First-principles data

According to r2SCAN+rVV10, a film of Cu3Au(100) on ScN(100) has a shortest interfacial contact distance of 1.98 Å and an interface dipole potential of 1.38 eV. According to r2SCAN+rVV10 with HSE06 band edges, R-3m KLaO2(10-14) on Fm-3m SrO(100) has a valence band offset ΔE_v (positive if lower in SrO) of 0.0214 eV and a conduction band offset ΔE_c (positive if lower in SrO) of 0.377 eV. According to r²SCAN, FeSbTe (No. 14) has a net magnetic moment μ of 0.00 μ_B/atom. At the r2SCAN with hybrid band edges level, amorphous Si0.9P0.1O2.05 on GaN (remark: a learned potential made the glass; this method failed a lab check: barrier for electrons) shows a conduction-edge offset (barrier for electrons) of 4.01 eV. According to a dielectric-dependent hybrid + SOC, a β-(In0.125Ga0.875)2O3/β-Al0.75In0.5Ga0.75O3 heterostructure on a (−201) β-Al0.75In0.5Ga0.75O3 substrate has a conduction band offset ΔE_c (positive if lower in β-(In0.125Ga0.875)2O3) of 0.320 eV, a calculated bandgap of β-(In0.125Ga0.875)2O3 of 4.75 eV and a calculated bandgap of β-Al0.75In0.5Ga0.75O3 of 4.96 eV. According to r2SCAN+rVV10, a film of cubic GeTe(111) on CaTiSiO5(100) has an interfacial work of separation of 0.505 J/m2, a shortest interfacial contact distance of 1.95 Å and an interface dipole potential of 0.419 eV. At the r2SCAN+rVV10 level, a film of CuAu3(111) on Zr2Si(001), fit 2 shows an interfacial work of separation of 3.76 J/m2, a shortest interfacial contact distance of 2.47 Å and a ΔΦ (CuAu3 relative to Zr2Si) of 1.17 eV. At the r2SCAN+rVV10 level, a film of NiSi2(110) on Ag3Sn(100) shows an interfacial work of separation of 1.42 J/m2, a shortest interfacial contact distance of 2.57 Å and a ΔΦ (NiSi2 relative to Ag3Sn) of -0.0117 eV. According to r2SCAN with HSE06 band edges, Zn3Au on amorphous HfO2 (remark: a learned potential made the glass; doubtful) has a p-type Schottky barrier of 3.85 eV. According to HSE06 + SOC, an InAs/AlGaSb (Al fraction 0.3125) heterostructure on a (110) AlSb substrate has a conduction band offset ΔE_c (positive if lower in InAs) of 1.18 eV, a valence band offset ΔE_v (positive if lower in Al0.3125Ga0.6875Sb) of -0.445 eV, a calculated bandgap of InAs of 0.135 eV and a calculated bandgap of Al0.3125Ga0.6875Sb of 0.867 eV. According to r2SCAN+rVV10 with HSE06 band edges, Fm-3m K2Se(111) on P-3m1 CaMg2N2(0001) has a valence band offset ΔE_v (positive if lower in CaMg2N2) of -1.23 eV and a conduction band offset ΔE_c (positive if lower in CaMg2N2) of -1.58 eV. According to r2SCAN+rVV10, a film of SrSn2As2(0001) on ZrTe(10-11) has a shortest interfacial contact distance of 2.92 Å. At the r2SCAN+rVV10 with HSE06 band edges level, Mg2Si(110) deposited on Rb2PtS2(011) shows a valence band offset ΔE_v (positive if lower in Rb2PtS2) of 1.79 eV and a conduction band offset ΔE_c (positive if lower in Rb2PtS2) of -0.0792 eV. According to r2SCAN+rVV10, R-3m Ba3Nb2O8(0001) on 4H SiC(10-10), fit 3 has an interfacial work of separation of 1.17 J/m2, a shortest interfacial contact distance of 1.74 Å and an interface dipole potential of -3.94 eV. According to r2SCAN+rVV10, a film of Y3TaO7(100) on Gd2Sn2O7(110) has an interfacial work of separation of 2.85 J/m2, a shortest interfacial contact distance of 2.01 Å and an interface dipole potential of -0.581 eV. At the r2SCAN+rVV10 with HSE06 band edges level, OsAl2(001) deposited on rhombohedral Al2O3(01-12) shows a valence band offset ΔE_v (positive if lower in Al2O3) of 4.43 eV and a conduction band offset ΔE_c (positive if lower in Al2O3) of -2.73 eV.